{"compound": "Ba2Y2LiAg3", "space_group": "I4mm", "system": "-0.5% uniaxial strain along [001]", "method": "HISS", "average DOS within approximately ±0.2 eV of the Fermi level [states/eV per atom]": 0.760, "ΔE vs. the undeformed cell [meV/atom]": 0.079, "uniaxial tensile stress (negative in compression) [GPa]": -0.261}